Calculated properties

Calculations on Cu₂O₄P (C2/c) with r²SCAN+rVV10 yield a max. atomic moment of 0.42 μ_B, a magnetic polarization J of 0.00 T and an energy advantage of parallel spin alignment over the best alternative arrangement of -7 meV per magnetic atom.

With r²SCAN+rVV10, we obtain for Nb₂Se₅Ta (P2₁/m) (remark: the magnetic order is undecided) a max. atomic moment of 1.07 μ_B, a magnetic polarization J of 0.05 T, an absolute DOS spin polarization at EF of 21 % and an energy advantage of parallel spin alignment over the best alternative arrangement of -1 meV per magnetic atom.